Computed values

Compound  System  Method  Remark  Activation energy from the adsorbed state [eV]  E(TS) − E(separated reactants) [eV]  Back-reaction barrier [eV]
amorphous SiO2 with a surface OH concentration of 4.1 × 10¹⁴ cm⁻²  etch step (*O)2SiF2 + HBr(g) → (*O)SiBrF2 + *OH (HBr breaking the Si-O back bond; once the site has reacted with 1 HF), reacting Si: initial d(Si-F) = 1.57, 1.58 Å, d(Si-O) = 1.60, 1.61 Å, 1.61 Å bond broken, 1.45 nm² supercell  rev-vdW-DF2//r²SCAN+rVV10  r2SCAN+rVV10 missed its lab check on barriers; one patch of a glass that a learned potential made; one site of one small amorphous model; the surface is metastable, as it has a lower form  1.24  0.84  0.84